With HSE06 on r2SCAN geometries, we obtain for an In atom (bonded to 6 O; 3.22 Å from the defect) at interstitial H (charge -1; as a hydroxyl; nearest metals Ga at 2.4 Å, Ga at 2.4 Å, Zn at 2.6 Å, Zn at 3.1 Å and Zn at 3.1 Å) in InGaZnO4 in the amorphous phase (remark: such values missed their lab check, which had only other elements; a learned potential made the glass; metals trap two of the electrons, and in HSE06 such forms are almost never as stable as charge +1; includes a lasting rearrangement of the glass; the sign means little, as η is near 1) a C_Q(¹¹⁵In) of 169 MHz.